{"compound": "L12 PtNi3", "space_group": "Pm-3m", "system": "(311) surface, 5.4 Å film", "method": "DFT-PBEsol", "specific surface energy [J/m²]": 2.6}
{"compound": "rhodium germanide (RhGe)", "space_group": "Pnma, no. 62", "system": "(001)-oriented surface, 9.7 Å thick layer", "method": "DFT-r2SCAN", "specific surface energy [J/m²]": 1.7}
{"compound": "Ca2GaPd2", "space_group": "C2/c, no. 15", "system": "(100)-oriented surface, 9.5 Å thick layer", "method": "DFT-r2SCAN", "specific surface energy [J/m²]": 1.0}
{"compound": "Au5MgSr", "space_group": "I-4m2, no. 119", "system": "(100)-oriented surface, 3.6 Å thick layer", "method": "HSE12", "remark": "doubtful: it includes the strain energy of another functional's geometry", "specific surface energy [J/m²]": 0.9}
{"compound": "AsCrTe", "space_group": "Pca21, no. 29", "system": "(100)-oriented surface, 12.6 Å thick layer", "method": "DFT (LDA)", "remark": "doubtful: it includes the strain energy of another functional's geometry", "specific surface energy [J/m²]": 0.9}
{"compound": "Fe2CoAl", "space_group": "F-43m", "system": "(110) surface, 4.0 Å film", "method": "DFT-HSE06", "remark": "doubtful: it includes the strain energy of another functional's geometry", "specific surface energy [J/m²]": 1.8}
{"compound": "Au4InSc5", "space_group": "P4/mmm, no. 123", "system": "(101)-oriented surface, 6.6 Å thick layer", "method": "r2SCAN+SOC", "remark": "doubtful: it includes the strain energy of another functional's geometry", "specific surface energy [J/m²]": 1.4}
{"compound": "Pb3SSe4Sn2", "space_group": "I4/mmm, no. 139", "system": "(100)-oriented surface, 6.4 Å thick layer", "method": "DFT (LDA)", "remark": "doubtful: it includes the strain energy of another functional's geometry", "specific surface energy [J/m²]": 0.6}
{"compound": "La2NTe", "space_group": "P4/nmm, no. 129", "system": "(100)-oriented surface, 9.4 Å thick layer", "method": "DFT-r2SCAN", "specific surface energy [J/m²]": 0.7}
{"compound": "RbSnCl3", "space_group": "P21/m", "system": "(100) surface, 16.5 Å film", "method": "DFT-HSE06", "specific surface energy [J/m²]": 0.1}
{"compound": "Mn3Co", "space_group": "P4/mmm", "system": "(110) surface, 5.9 Å film", "method": "MEAM (force field)", "specific surface energy [J/m²]": 1.6}
{"compound": "AsGa4InSb4", "space_group": "Imm2, no. 44", "system": "(100)-oriented surface, 6.5 Å thick layer", "method": "DFT-r2SCAN", "specific surface energy [J/m²]": 0.6}
{"compound": "Sc3Se2Si", "space_group": "Immm, no. 71", "system": "(001)-oriented surface, 11.5 Å thick layer", "method": "DFT-PBEsol", "specific surface energy [J/m²]": 0.9}
{"compound": "C49 titanium disilicide", "space_group": "Cmcm, no. 63", "system": "(110)-oriented surface, 10.2 Å thick layer", "method": "PET-OMat-S (machine-learned potential)", "specific surface energy [J/m²]": 1.8}
{"compound": "CoH6LaSr", "space_group": "F-43m, no. 216", "system": "(110)-oriented surface, 5.1 Å thick layer", "method": "DFT-HSE06", "remark": "doubtful: it includes the strain energy of another functional's geometry", "specific surface energy [J/m²]": 0.8}
{"compound": "Co5Fe", "space_group": "Cmmm, no. 65", "system": "(010)-oriented surface, 15.8 Å thick layer", "method": "MEAM (force field)", "specific surface energy [J/m²]": 2.4}
{"compound": "Ge3NbTi4", "space_group": "I4/mcm, no. 140", "system": "(101)-oriented surface, 6.8 Å thick layer", "method": "DFT-PBEsol", "specific surface energy [J/m²]": 2.0}
{"compound": "AsCuSSi", "space_group": "R3m, no. 160", "system": "(11-20)-oriented surface, 7.5 Å thick layer", "method": "DFT-r2SCAN", "specific surface energy [J/m²]": 0.6}
{"compound": "Cu2PtRh", "space_group": "R3m, no. 160", "system": "(11-20)-oriented surface, 6.6 Å thick layer", "method": "SOGGA", "remark": "doubtful: it includes the strain energy of another functional's geometry", "specific surface energy [J/m²]": 2.4}
{"compound": "Ir3Zn", "space_group": "I4/mmm", "system": "(100) surface, 5.7 Å film", "method": "DFT-PBEsol", "specific surface energy [J/m²]": 2.8}
{"compound": "CuMnNi2", "space_group": "I4/mmm, no. 139", "system": "(100)-oriented surface, 7.2 Å thick layer", "method": "DFT-r2SCAN", "specific surface energy [J/m²]": 2.1}
{"compound": "Ga2Ni5Sb", "space_group": "I4/mmm, no. 139", "system": "(100)-oriented surface, 9.3 Å thick layer", "method": "SevenNet-0 (machine-learned potential)", "specific surface energy [J/m²]": 1.2}
{"compound": "As5GaIn4", "space_group": "I-4m2, no. 119", "system": "(100)-oriented surface, 6.4 Å thick layer", "method": "MACE-MPA-0 (machine-learned potential)", "specific surface energy [J/m²]": 0.5}
{"compound": "AgCaF3", "space_group": "R3c, no. 161", "system": "(11-20)-oriented surface, 11.9 Å thick layer", "method": "DFT-PBEsol", "specific surface energy [J/m²]": 0.4}
{"compound": "RbLiRuF6", "space_group": "P312", "system": "(11-20) surface, 5.3 Å film", "method": "r2SCAN+rVV10", "remark": "doubtful: it includes the strain energy of another functional's geometry", "specific surface energy [J/m²]": 0.8}
{"compound": "PdTi", "space_group": "P4/mmm, no. 123", "system": "(110)-oriented surface, 3.9 Å thick layer", "method": "DFT-PBEsol", "specific surface energy [J/m²]": 2.1}
{"compound": "Al2Ru", "space_group": "I4/mmm, no. 139", "system": "(001)-oriented surface, 12.6 Å thick layer", "method": "DFT-r2SCAN", "specific surface energy [J/m²]": 1.8}
{"compound": "gamma-copper(I) iodide", "system": "(110)-oriented surface, 10.5 Å thick layer", "method": "PET-MAD-S 1.6 (machine-learned potential)", "specific surface energy [J/m²]": 0.2}
{"compound": "BaLa4", "space_group": "I4/mmm, no. 139", "system": "(101)-oriented surface, 3.7 Å thick layer", "method": "DFT-HSE06", "remark": "doubtful: it includes the strain energy of another functional's geometry", "specific surface energy [J/m²]": 0.7}
{"compound": "LaPt2Ge", "space_group": "Pnma", "system": "(110) surface, 7.7 Å film", "method": "DFT-r2SCAN", "specific surface energy [J/m²]": 1.1}
{"compound": "BeHg5Te6", "space_group": "Cm, no. 8", "system": "(010)-oriented surface, 6.7 Å thick layer", "method": "SevenNet-l3i5+D3(BJ) (machine-learned potential)", "specific surface energy [J/m²]": 0.3}
{"compound": "Ca3Zn", "space_group": "Pnma, no. 62", "system": "(100)-oriented surface, 3.9 Å thick layer", "method": "PET-MAD-S 1.6 (machine-learned potential)", "specific surface energy [J/m²]": 0.6}